Simulation summary

TS1 structure for attack of HCl on Ga(OH)F(H₂O)-NHGa(OH)₂(H₂O) (a molecular model of GaN) leading to Ga–N cleavage in water, 3 further explicit waters, etchant at 1 mol/L, its parts already together, a path on which the metal first binds the new group; at this point: Ga-Cl forms by B3LYP-D4/C-PCM → distance between the central Ga and the leaving N 1.950 angstrom, imaginary frequency magnitude 51 cm-1, internuclear distance of the nascent Ga–Cl bond 3.023 angstrom, angle between the incoming and leaving groups at the reaction center 81 deg